DFT results

1. LaScHf2O7 (No. 15), C2-ordered, unlike-pair fraction 33%: PBEsol (remark: doubtful) hole conductivity effective mass (directional harmonic mean) 1.905 mₑ
2. PbSnO3 (Pca21): PBEsol E_form -1.5 eV atom⁻¹
3. In6P5As (No. 21), (001) biaxial strain, ε = -0.8%: GFN1-xTB (tight binding) energy relative to the unstrained structure 0.790 meV per atom, average in-plane stress (tensile positive) -0.596 GPa
4. ordered HgS0.75Te0.25 (No. 121), Fmm2 configuration: LDA aggregate shear-wave velocity VS 1.357 km s⁻¹, Debye temperature ΘD from the average sound velocity 152.5 K
5. MoSiC2 (No. 115): r2SCAN E_form 0.4 eV atom⁻¹
6. CuFeC2O6 (No. 148): MACE-MPA-0 (machine-learned potential) (remark: doubtful: the cell is unstable against strain in DFT) second-order elastic constant C11 114.1 GPa, second-order elastic constant C12 157.9 GPa, second-order elastic constant C13 59.03 GPa, second-order elastic constant C33 123.8 GPa, second-order elastic constant C44 -35.45 GPa
7. TaNbHf3Mn (R3m): MACE-MPA-0 (machine-learned potential) E_form 0.2 eV atom⁻¹
8. Si2CGe (No. 160): r2SCAN near-Fermi-level density of states (DOS, window half-width ≈ 0.2 eV) 0.217 states/eV per atom, mean magnitude of the group velocity on the Fermi surface 8.315 10⁵ m/s